Task: estimate the DFT-PBE result for scandium indium aluminum nitride (Sc2InAl2N5) (C2/m) (remark: doubtful: it includes the strain energy of another functional's geometry).
Answer: energy relative to the Imm2 order with 37% unlike pairs 0.223 meV/atom